Calculated properties

Compound	System	Theory	Remark	O K-edge onset energy relative to that of the same atom in the defect-free cell [eV]	O K-edge XAS centroid shift vs. the same atom in the defect-free structure [eV]
low-density amorphous InGaZnO4 (5.24 g/cm³)	O atom (of a hydroxyl; neighbours Ga at 1.88 Å (which has 4 O), In at 2.17 Å (5 O); H at 0.977 Å; 0.98 Å from the defect) at interstitial H (charge +1; as a hydroxyl; nearest metals Ga at 2.3 Å, Zn at 2.5 Å, In at 2.6 Å, Ga at 2.8 Å and Zn at 3.4 Å)	LAK with a full core hole on r²SCAN geometries	such values missed their lab check; a learned potential made the glass; includes a lasting rearrangement of the glass	2.06	0.93
amorphous In-Ga-Zn oxide (In:Ga:Zn = 2:1:2)	O atom (neighbours Zn at 2.00 Å (which has 4 O), Zn at 2.02 Å (4 O), In at 2.18 Å (5 O), In at 2.25 Å (6 O); 2.7 Å from the defect) at an O vacancy (charge 0; the missing O was bonded to 2 Ga and 1 Zn; nearest metals Ga at 1.4 Å, Ga at 1.7 Å, Zn at 2.0 Å, Zn at 3.0 Å and In at 3.2 Å)	r²SCAN with a full core hole	such values missed their lab check; a learned potential made the glass	0.04	-0.12
amorphous mixed oxide of indium, gallium and zinc in the atomic proportions 1:3:2	O atom (of a hydroxyl; neighbours Zn at 2.02 Å (which has 4 O), Ga at 2.14 Å (6 O), In at 2.28 Å (5 O); H at 0.972 Å; 0.97 Å from the defect) at interstitial H (charge +1; as a hydroxyl; nearest metals Zn at 2.4 Å, Zn at 2.5 Å, Ga at 2.6 Å, Zn at 2.7 Å and In at 2.7 Å)	r²SCAN with half a core hole	such values missed their lab check; a learned potential made the glass	1.76	1.33
indium gallium oxide (amorphous, 1 In per 1 Ga)	O atom (neighbours Ga at 1.81 Å (which has 4 O), Ga at 1.83 Å (4 O), In at 2.19 Å (6 O); 1.63 Å from the defect) at an O vacancy (charge +2; the missing O was bonded to 1 In and 3 Ga; nearest metals In at 2.0 Å, Ga at 2.3 Å, Ga at 2.5 Å, Ga at 2.6 Å and Ga at 2.9 Å)	r²SCAN with a full core hole	such values missed their lab check; a learned potential made the glass	0.13	0.61
amorphous mixed oxide of indium, gallium and zinc in the atomic proportions 5:1:3	O atom (of a hydroxyl; neighbours In at 2.09 Å (which has 6 O), In at 2.15 Å (6 O); H at 1.002 Å; 1.0 Å from the defect) at interstitial H (charge +1; as a hydroxyl; nearest metals In at 2.5 Å, In at 2.5 Å, In at 3.0 Å, In at 3.0 Å and In at 3.0 Å)	LAK with a full core hole on r²SCAN geometries	such values missed their lab check; a learned potential made the glass	1.80	1.29
amorphous mixed oxide of indium, gallium and zinc in the atomic proportions 4:2:3	O atom (of a hydroxyl; neighbours In at 2.08 Å (which has 6 O), In at 2.18 Å (5 O), Zn at 2.27 Å (5 O); H at 1.010 Å; 1.01 Å from the defect) at interstitial H (charge +1; as a hydroxyl; nearest metals Zn at 2.5 Å, Zn at 2.5 Å, In at 2.5 Å, Ga at 2.8 Å and Ga at 2.8 Å)	LAK with a full core hole on r²SCAN geometries	such values missed their lab check; a learned potential made the glass	1.27	1.22
amorphous In2O3	O atom (neighbours In at 2.13 Å (which has 6 O), In at 2.15 Å (5 O), In at 2.18 Å (6 O), In at 2.43 Å (5 O); 3.04 Å from the defect) at an O vacancy (charge +2; the missing O was bonded to 3 In; nearest metals In at 2.1 Å, In at 2.5 Å, In at 3.3 Å, In at 3.4 Å and In at 3.5 Å)	r²SCAN with half a core hole	such values missed their lab check; a learned potential made the glass; includes a lasting rearrangement of the glass	-0.71	-0.11
indium zinc oxide (amorphous, 1 In per 1 Zn)	O atom (of a hydroxyl; neighbours In at 2.12 Å (which has 5 O), In at 2.16 Å (5 O), Zn at 2.46 Å (5 O); H at 1.040 Å; 1.04 Å from the defect) at interstitial H (charge +1; as a hydroxyl; nearest metals Zn at 2.4 Å, In at 2.5 Å, Zn at 2.6 Å, In at 2.7 Å and Zn at 2.7 Å)	r²SCAN with half a core hole	such values missed their lab check; a learned potential made the glass; includes a lasting rearrangement of the glass	1.59	1.93
indium gallium oxide (amorphous, 3 In per 1 Ga)	O atom (of a hydroxyl; neighbours In at 2.20 Å (which has 6 O), In at 2.27 Å (6 O), In at 2.37 Å (5 O); H at 0.977 Å; 0.98 Å from the defect) at interstitial H (charge +1; as a hydroxyl; nearest metals In at 2.5 Å, In at 2.7 Å, In at 2.7 Å, In at 2.9 Å and In at 3.2 Å)	r²SCAN with a full core hole	such values missed their lab check; a learned potential made the glass	2.29	1.04
amorphous In-Ga-Zn oxide (In:Ga:Zn = 1:2:1)	O atom (neighbours Ga at 1.83 Å (which has 4 O), Ga at 1.89 Å (4 O), Zn at 1.92 Å (4 O); 2.41 Å from the defect) at an O vacancy (charge 0; the missing O was bonded to 3 Ga; nearest metals Ga at 1.5 Å, Ga at 1.7 Å, Ga at 2.6 Å, Ga at 3.4 Å and Zn at 3.4 Å)	LAK with a full core hole on r²SCAN geometries	such values missed their lab check; a learned potential made the glass	0.07	-0.25
amorphous mixed oxide of indium, gallium and zinc in the atomic proportions 1:3:6	O atom (neighbours Ga at 1.82 Å (which has 4 O), Zn at 1.95 Å (4 O), Zn at 1.99 Å (4 O); 2.77 Å from the defect) at an O vacancy (charge +2; the missing O was bonded to 1 In, 2 Ga and 1 Zn; nearest metals Zn at 2.3 Å, In at 2.6 Å, Ga at 2.8 Å, Ga at 2.9 Å and Ga at 3.1 Å)	r²SCAN with a full core hole	such values missed their lab check; a learned potential made the glass	-0.49	-0.41
amorphous mixed oxide of indium, gallium and zinc in the atomic proportions 4:1:1	O atom (of a hydroxyl; neighbours Zn at 2.08 Å (which has 4 O), In at 2.17 Å (5 O), In at 2.31 Å (5 O); H at 1.009 Å; 1.01 Å from the defect) at interstitial H (charge +1; as a hydroxyl; nearest metals Zn at 2.4 Å, In at 2.5 Å, In at 2.6 Å, In at 2.7 Å and In at 2.7 Å)	r²SCAN with half a core hole	such values missed their lab check; a learned potential made the glass	1.34	1.66
amorphous In-Ga-Zn oxide (In:Ga:Zn = 1:1:2)	O atom (neighbours Zn at 1.94 Å (which has 4 O), In at 2.13 Å (5 O), In at 2.27 Å (4 O), In at 2.38 Å (5 O); 3.78 Å from the defect) at an O vacancy (charge 0; the missing O was bonded to 2 In and 1 Ga; nearest metals In at 2.0 Å, In at 2.4 Å, Ga at 2.6 Å, Zn at 3.1 Å and In at 3.8 Å)	r²SCAN with half a core hole	such values missed their lab check; a learned potential made the glass	-0.03	-0.07
amorphous In-Ga-Zn oxide (In:Ga:Zn = 5:1:6)	O atom (neighbours In at 2.12 Å (which has 4 O), In at 2.19 Å (5 O), In at 2.26 Å (4 O), In at 2.46 Å (5 O); 2.33 Å from the defect) at an O vacancy (charge 0; the missing O was bonded to 4 In; nearest metals In at 1.5 Å, In at 2.1 Å, In at 2.2 Å, In at 2.6 Å and Zn at 3.7 Å)	LAK with a full core hole on r²SCAN geometries	such values missed their lab check; a learned potential made the glass	-0.32	-0.01
amorphous mixed oxide of indium, gallium and zinc in the atomic proportions 10:1:1	O atom (neighbours In at 2.11 Å (which has 5 O), In at 2.23 Å (4 O), In at 2.25 Å (5 O), In at 2.34 Å (5 O); 2.09 Å from the defect) at an O vacancy (charge +2; the missing O was bonded to 4 In; nearest metals In at 2.1 Å, In at 2.3 Å, In at 2.7 Å, In at 2.9 Å and In at 3.2 Å)	LAK with a full core hole on r²SCAN geometries	such values missed their lab check; a learned potential made the glass	0.16	0.01
amorphous mixed oxide of indium, gallium and zinc in the atomic proportions 3:1:2	O atom (neighbours Ga at 1.86 Å (which has 4 O), Ga at 1.96 Å (4 O), In at 2.27 Å (5 O), In at 2.57 Å (6 O); 2.08 Å from the defect) at an O vacancy (charge 0; the missing O was bonded to 1 In, 2 Ga and 1 Zn; nearest metals In at 1.7 Å, Ga at 2.0 Å, Zn at 2.1 Å, Ga at 2.2 Å and In at 3.7 Å)	r²SCAN with half a core hole	such values missed their lab check; a learned potential made the glass; it may ionize in a larger cell	-0.29	-0.48